{"formula": "NbPd4Ge", "sg": "C2/c", "xc": "r2SCAN", "states at the Fermi level per eV per atom of its element (Nb 4d)": 1.27, "states at the Fermi level per eV per atom of its element (Pd 4d)": 0.31, "states at the Fermi level per eV per atom of its element (Ge 4s)": 0.063, "states at the Fermi level per eV per atom of its element (Ge 4p)": 0.35}